| formula | case | functional | remark | log10 of the total one-step unimolecular decomposition rate by way of monomers in s⁻¹ (100 °C) | log10 of the total one-step unimolecular decomposition rate by way of monomers in s⁻¹ (200 °C) | log10 of the total one-step unimolecular decomposition rate by way of monomers in s⁻¹ (300 °C) | log10 of the total one-step unimolecular decomposition rate by way of monomers in s⁻¹ (400 °C) |
|---|---|---|---|---|---|---|---|
| gaseous BH3 | partial pressure 10 Pa in 100 Pa of N$_2$ | unimolecular rate theory on CCSD(T)//PBE0-D3(BJ) | the same calculation in ωB97M-V missed its lab check on main-group rates; the vapour is mostly oligomers, which may decompose faster; faster routes may be missing | -43.2 | -30.6 | -22.4 | -16.6 |